{"compound": "α-AlF3(01-12) at its fivefold site", "system": "ligand transfer F* + AlCl(CH3)2 → Cl* + AlF(CH3)2, which hands Cl to a top Al atom (originally bonded to 5 F; already with 1 Cl in place of as many F), 1.92 nm² cell", "method": "rev-vdW-DF2//r2SCAN+rVV10", "remark": "not checked against measurements; other bonds change too", "adsorption energy before reaction (negative if bound) [eV]": -1.56}
{"compound": "hydroxylated monoclinic HfO2(-111) surface bearing 2.3 terminal OH and 2.3 bridging OH per nm²", "system": "reaction O-H* + GaCl3 → O-GaCl2* + HCl (first ligand exchange), 1.31 nm² cell", "method": "RPBE//r2SCAN+rVV10", "remark": "not checked against measurements", "adsorption energy before reaction (negative if bound) [eV]": -1.09, "reaction energy (from the separated reactants to the separated products) [eV]": -0.39, "reaction energy (from the separated reactants to the adsorbed products, before desorption) [eV]": -0.26, "desorption energy of the gaseous product [eV]": -0.13}
{"compound": "α-quartz SiO2(0001) with 9.7 geminal silanols per nm²", "system": "reaction O-H* + WF6 → O-WF5* + HF (first ligand exchange), 1.44 nm² cell", "method": "RPBE//r2SCAN+rVV10", "remark": "not checked against measurements", "adsorption energy before reaction (negative if bound) [eV]": 0.20, "reaction energy (from the separated reactants to the separated products) [eV]": 0.90, "reaction energy (from the separated reactants to the separated products, at the best site found) [eV]": 1.19, "reaction energy (from the separated reactants to the adsorbed products, before desorption) [eV]": 1.63, "desorption energy of the gaseous product [eV]": -0.73}
{"compound": "(100)-oriented silicon (2×1 surface, 1 NH2 + 1 H on each dimer, all NH2 on one side of the dimer row)", "system": "etch step (*Si)2(*SiH)Si(NH2) + HF(g) → (*Si)(*SiH)SiF(NH2) + *SiH (HF breaking the Si-Si back bond), 1.18 nm² cell", "method": "HSE06-D3(BJ)//r2SCAN+rVV10 with a ωB97M-V cluster correction", "remark": "not checked against measurements", "adsorption energy before reaction (negative if bound) [eV]": -0.70, "reaction energy (from the separated reactants to the product) [eV]": -0.75}
{"compound": "hydroxylated rutile SnO2(110) at terminal and bridging OH coverages of 4.7 and 4.7 per nm²", "system": "reaction OH* + EtOH → OEt* + H2O (surface group's replacement), 1.29 nm² cell", "method": "rev-vdW-DF2//r2SCAN+rVV10", "remark": "not checked against measurements; sensitive to the slab's thickness", "adsorption energy before reaction (negative if bound) [eV]": -0.70, "reaction energy (from the separated reactants to the separated products) [eV]": 0.07, "reaction energy (from the separated reactants to the separated products, at the best site found) [eV]": -0.05, "reaction energy (from the separated reactants to the adsorbed products, before desorption) [eV]": -0.45, "desorption energy of the gaseous product [eV]": 0.52}
{"compound": "clean Si0.5Ge0.5(001)-(2×1) at the in-plane lattice constant of Si (−2.0% strain)", "system": "reaction PH3(g) → PH2* + H* (dissociative adsorption; PH2 goes to the Si atom and H to the Ge atom) at the two atoms of one dimer (bare Si and bare Ge), 2.36 nm² cell", "method": "RPBE//r2SCAN+rVV10", "remark": "not checked against measurements; one random arrangement of the alloy", "adsorption energy before reaction (negative if bound) [eV]": -0.64, "reaction energy (from the separated reactants to the product) [eV]": -1.11}
{"compound": "adsorbate-free Ta(110)", "system": "reaction SiCl4 → SiCl3* + Cl* (dissociative adsorption), 1.23 nm² cell", "method": "RPBE//r2SCAN+rVV10", "remark": "not checked against measurements", "adsorption energy before reaction (negative if bound) [eV]": 0.64}
{"compound": "clean GaAs(110) surface", "system": "reaction SbH3(g) → SbH2* + H* (dissociative adsorption; SbH2 goes to the Ga atom and H to the As atom) at two bonded surface atoms (bare Ga and bare As), 1.35 nm² cell", "method": "HSE06-D3(BJ)//r2SCAN+rVV10", "remark": "not checked against measurements", "adsorption energy before reaction (negative if bound) [eV]": -0.90, "reaction energy (from the separated reactants to the product) [eV]": -0.62, "reaction energy (from the separated reactants to the product, at the best site found) [eV]": -1.25}